First-principles data

[PBE] cubic TiC, +2% (111) biaxial strain: lowest optical phonon frequency at Γ (imaginary shown as negative) = 462.0 cm^-1